Within HSE, Mn2SnS4 [Cmmm] is found to have a magnetic moment per atom of 0.00 μB/atom.
ordered Cd₀.₇₅Hg₀.₂₅SbAs [R3m, #160] was studied in HSE (remark: doubtful: it includes the strain energy of another functional's geometry), where its HgSbAs–CdSbAs mixing energy (R3m endmembers as reference) equals 8.286 meV per atom.
In₆N₂P₃As [P3m1, #156] was studied in r²SCAN, where its cell length a equals 3.982 Å, its lattice constant c equals 19.73 Å, its D_calc equals 5.423 g/cm^3 and its mean nearest-neighbour distance equals 2.367 Å.
Within r²SCAN, ordered Hg₀.₂Zn₀.₈S₀.₂Te₀.₈ [I4̄, #82] (remark: without LO-TO splitting) is found to have a highest phonon wavenumber at q = 0 (without LO–TO splitting) of 277 cm^-1.
As measured, Cu3P (P63cm) has a formation enthalpy of -36.2 kcal/mol (298 K). Within vdW-DF-C09, Cu₃P (copper phosphide) [P6₃22, #182] is found to have a formation enthalpy of 0.23 eV atom⁻¹.
RbSbF₆ [R3̄, #148] was studied in GGA-PBEsol, where its theoretical smallest valence-to-conduction band gap at the same k-point equals 5.531 eV.
Mo4SnPN2 [P-6m2] was studied in r2SCAN+SOC, where its volume equals 14.0 Å^3/atom.
the Ba-La-Cu-Zn compound BaLaCu₂Zn₂ [P3̄m1, #164] was studied in GGA-PBEsol, where its room-temperature resistivity equals 29.3 μΩ cm.
Within GW (G0W0 from r2SCAN), Ba₂Sb₂O₇ [Imma, #74] is found to have a theoretical smallest valence-to-conduction band gap at the same k-point of 3.582 eV.
Within rMS-RPBEl, NbMoS4 [Pm] is found to have a DOS within ~0.4 eV of EF of 0.495 states/eV per atom.
Within LDA, the Ti-Cu compound TiCu₃ [Pm3̄m, #221] (remark: doubtful) is found to have a volume of 12.4 Å^3/atom.
Within PET-MAD-S 1.6 (machine-learned potential), Sn5GeSi3C [Cm] is found to have a lowest zone-center optical phonon frequency (negative if imaginary) of 51.97 cm^-1.
Fr₅CuO₂S [P4/mmm, #123] was studied in GGA-PBEsol, where its second-order elastic constant C33 equals 43.71 GPa, its second-order elastic constant C44 equals 4.11 GPa, its Voigt-Reuss-Hill Poisson ratio ν_VRH equals 0.357, its longitudinal acoustic velocity (polycrystalline average) equals 2.222 km/s, its transverse sound velocity vt of the polycrystalline aggregate equals 1.048 km/s and its θD^el equals 106.0 K.
the Ta-W-Ti compound Ta₄W₂Ti₃ [P3̄m1, #164] was studied in EAM (force field) (remark: without LO-TO splitting), where its highest phonon wavenumber at q = 0 (without LO–TO splitting) equals 265 cm^-1.
LaSeO [I4/mmm] was studied in PBEsol0, where its theoretical E_gap equals 2.80 eV.
Within r²SCAN, ordered Hf₀.₅Zr₀.₅O₂ [P2/c, #13] is found to have a Voigt–Reuss–Hill shear modulus of 46.10 GPa, a Young's modulus (Voigt–Reuss–Hill average) of 128.1 GPa, a Voigt-Reuss-Hill Poisson ratio ν_VRH of 0.390, a longitudinal acoustic velocity (polycrystalline average) of 6.243 km/s and a transverse sound velocity vt of the polycrystalline aggregate of 2.653 km/s.
Within r²SCAN, SrCo2GeP [I4mm] is found to have a room-temperature resistivity of 27.2 μΩ cm.
LuO₃ (lutetium oxide) [Cmcm, #63] (+2% biaxial strain in the (001) plane) was studied in r²SCAN (remark: without LO-TO splitting), where its highest phonon wavenumber at q = 0 (without LO–TO splitting) equals 1180 cm^-1.
Al3PAsSb [Cm] was studied in LDA, where its theoretical E_gap equals 0.84 eV.
the Mg-Rh-Al compound MgRh₂Al [P4/mmm, #123] was studied in BEEF-vdW, where its lowest zone-center optical phonon frequency (negative if imaginary) equals 128.0 cm^-1.
Experiment gives unstrained SiC (15R, R3m) a band gap of 3.05 eV (indirect, exciton gap). Within revPBE0, 15R-SiC (+1.6% uniaxial strain along [11-20]) is found to have a theoretical E_gap of 3.43 eV.
Within r²SCAN, the Y-Ir-Zn compound Y₃IrZn₂ [P4/mmm, #123] is found to have a formation enthalpy of -0.58 eV atom⁻¹.
Within GGA-PBEsol, Cs₂AgIrCl₆ (cesium silver iridium chloride) [P3̄m1, #164] is found to have a second-order elastic constant C13 of 1.95 GPa, a second-order elastic constant C33 of 22.19 GPa, a second-order elastic constant C44 of 1.52 GPa, a Voigt-Reuss-Hill Poisson ratio ν_VRH of 0.305, a longitudinal acoustic velocity (polycrystalline average) of 1.926 km/s and a transverse sound velocity vt of the polycrystalline aggregate of 1.020 km/s.
Within r²SCAN, ordered Sn₀.₁₂₅Si₀.₃₇₅Ge₀.₅ [Pm, #6] is found to have a volume of 23.1 Å^3/atom.